{"formula": "MgIn2Sn2Sb2", "sg": "R-3m", "case": "(10-14) surface", "xc": "r²SCAN", "surface formation energy [J m⁻²]": 0.49}
{"formula": "Y2ScH6", "sg": "I4/mmm", "xc": "r²SCAN", "D_calc [g/cm^3]": 3.91, "energy above the convex hull of competing phases [meV/atom]": 17, "cohesive energy (E_coh) [eV atom⁻¹]": 3.69, "total density of states (TDOS) at EF [per eV per atom]": 0.23}
{"formula": "NaCa₃MgAlIr₂O₁₂", "sg": "I4₁/a, tetragonal", "xc": "r²SCAN", "magnetisation with non-collinear order allowed [T]": 0.04}
{"formula": "Heusler Co2MnSi", "sg": "Fm-3m", "case": "(110) surface", "xc": "r2SCAN+rVV10", "electron work function [eV]": 4.78}
{"formula": "VMoC", "sg": "Pca2₁, orthorhombic", "xc": "r²SCAN", "D_calc [g/cm^3]": 7.60, "energy above the convex hull of competing phases [meV/atom]": 42, "cohesive energy (E_coh) [eV atom⁻¹]": 6.36, "total density of states (TDOS) at EF [per eV per atom]": 0.60}
{"formula": "Zr₂TiN₂", "sg": "C2/m, monoclinic", "case": "(010)-oriented surface", "xc": "r²SCAN", "electron work function [eV]": 3.37}
{"formula": "Cr3BC", "sg": "Cmcm", "xc": "r²SCAN", "formation energy per atom [eV atom⁻¹]": -0.12}
{"formula": "Fe₂O₂(TeO₃)", "sg": "P2₁/c, monoclinic", "xc": "r2SCAN+U", "magnetic moment [μB per atom]": 0.00}